Calculations on BePb3Te3S [R3m, #160] with HISS+SOC yield a calculated smallest direct gap of 1.282 eV and a directionally averaged hole effective mass (harmonic mean) of 0.373 m₀. Calculations on AlBNP [C2/m, #12] (on the lattice of GaBNP) with r²SCAN yield a directionally averaged hole effective mass (harmonic mean) of 0.562 m₀. Calculations on thortveitite-type Mn2As2O7 (spins alternating (001) planes) with HSE06 yield a calculated Eg of 2.9 eV. With r2SCAN+rVV10, we obtain for PdSBr [C2/m, #12] a minimum first-shell distance around Br of 2.504 Å and a first-shell Br bond distance (max.) of 2.504 Å. With PBEsol, we obtain for Fe7Co5PdNi [P4mm, #99] a formation energy per atom of 0.0 eV/atom. With r²SCAN, we obtain for Rb2Au2SeS5 [C2] a formation energy per atom of -0.6 eV/atom. Calculations on Zr3As4 [I-43d, #220] (-2.4% uniaxial strain along [001], other dimensions held) with PBEsol yield a mean density of states in a window of roughly ±0.4 eV centred on EF of 0.267 states/eV per atom, a ΔE vs. the undeformed cell of 8.337 meV/atom and a uniaxial stress σ (positive in tension) of -6.031 GPa. Calculations on Sr2Pd2Al [Fdd2] (+2% biaxial strain in the (001) plane) with r²SCAN yield a mean density of states in a window of roughly ±0.2 eV centred on EF of 0.512 states/eV per atom, a ΔE vs. the undeformed cell of 5.668 meV/atom and a mean in-plane stress σ∥ (positive = tensile) of 1.861 GPa. Calculations on C2H5N11O2 [P-1] (at 3 GPa) with LDA (remark: doubtful) yield a directionally averaged hole effective mass (harmonic mean) of 6.382 m₀. Calculations on Pu4YCo3 [I4/mcm, #140] with BEEF-vdW (remark: doubtful) yield a formation energy per atom of -0.1 eV/atom. Calculations on α-CF4 [C2/c, #15] (at 2 GPa) with rVV10 (remark: doubtful) yield a directionally averaged hole effective mass (harmonic mean) of 6.210 m₀. With SevenNet-0 (machine-learned potential), we obtain for ScPtCu2 [P4/mmm, #123] (remark: doubtful: it relaxed to a cell whose proportions differ from the given one's by over 8%) an elastic tensor component C44 of 37.91 GPa, a Poisson's ratio (Hill) of 0.367, a longitudinal wave velocity of the polycrystalline aggregate of 3.869 km/s, a polycrystalline shear wave velocity of 1.773 km/s and a θD from elastic constants of 241.8 K. With r²SCAN, we obtain for Pt2Si [I4/mmm] (-1% uniaxial strain along [110]) a mean density of states in a window of roughly ±0.2 eV centred on EF of 0.229 states/eV per atom, an average electron speed at the Fermi level of 11.50 10⁵ m/s, a ΔE vs. the undeformed cell of 1.865 meV/atom and a uniaxial stress σ (positive in tension) of -3.917 GPa. Calculations on CsKPb2As2 [P3m1, #156] with HSE06 yield a calculated Eg of 0.7 eV. With PBEsol, we obtain for Ta3Au5 [P4/mmm, #123] a mean density of states in a window of roughly ±0.2 eV centred on EF of 0.755 states/eV per atom. Calculations on C30H36Br2N2S4 [P-1, #2] with HSE06+D3 yield a crystal density of 1.477 g/cm³, an average distance from each atom to its closest neighbor of 1.200 Å, a lattice parameter b of 9.345 Å, a length of lattice vector c of 19.21 Å and an average distance from the S site to the atoms in its nearest-neighbour shell of 1.639 Å. Calculations on LaRuAl [C2/m, #12] with r²SCAN yield an atomic volume of 22 Å³/atom. With r²SCAN, we obtain for In2GaBAs4 [I-42m, #121] a GH of 42.83 GPa, an E_VRH of 107.5 GPa, an elastic tensor component C11 of 110.1 GPa, an elastic tensor component C12 of 50.79 GPa and an elastic tensor component C13 of 53.72 GPa. With r2SCAN+rVV10, we obtain for NbWMoSe6 [P3m1, #156] an atomic volume of 21 Å³/atom. Calculations on Hf2Ir2Co2GaAl [P-4m2, #115] (-1.6% biaxial strain in the (001) plane) with r²SCAN (remark: doubtful) yield a total magnetic moment per atom of 0.2 μB/atom. With r²SCAN, we obtain for Pt2Ni [Immm, #71] (no spin) a mean density of states in a window of roughly ±0.4 eV centred on EF of 1.691 states/eV per atom and a relative energy E_rel (FM-initialized state taken as zero) of 154.3 meV per Ni atom. Calculations on ScCoBC [Pmc2_1, #26] with r²SCAN yield a mean density of states in a window of roughly ±0.4 eV centred on EF of 0.561 states/eV per atom. Calculations on CCl2Se4 [Pna2_1, #33] with PET-OMat-S+D3(BJ) (machine-learned potential) yield a lowest q = 0 optical phonon frequency ν_opt (minus sign if imaginary) of 14.22 cm-1. With PBEsol, we obtain for NbZrTi2O8 [P422] a maximum spin magnetic moment on a single atom of 0.536 μB.